{"formula": "B4 ZnO", "case": "N_{O}–Cu_{Zn} complex, charge -1, spin 1/2, about C3v symmetry, nucleus: Zn with 4 O at 1.95 to 1.99 Å, 3.22 Å from the atom with the most spin, mean of 6 alike", "xc": "DD-PBE0 on HSE06 geometries", "quadrupole coupling eQVzz/h of ⁶⁷Zn [MHz]": -5.30, "net spin on the atom (in its Voronoi cell) [electrons]": 0.000}